{"compound": "Sr2Cu3ZnSb4 (strontium copper zinc antimonide)", "space_group": "P-4m2, no. 115", "method": "r2SCAN", "density of states at the Fermi level with spin-orbit coupling [per eV per atom]": 0.15}